Computed values

formula	space group	method	result
Sc15VRu8OsPt7	Cm	r2SCAN meta-GGA	bulk modulus B<sub>0</sub> 163 GPa
Hf<sub>9</sub>C<sub>6</sub>As<sub>4</sub>	P-3m1, #164	DFT (PBEsol)	theoretical band gap E<sub>g</sub> 0.00 eV
HfTi<sub>2</sub>C<sub>2</sub>As	P6<sub>3</sub>/mmc, #194	r2SCAN meta-GGA	bulk modulus B<sub>0</sub> 201 GPa
Ba<sub>15</sub>BiCu<sub>8</sub>W<sub>8</sub>O<sub>48</sub>	Pm, #6	r²SCAN+U	cell volume per atom 13.6 Å³/atom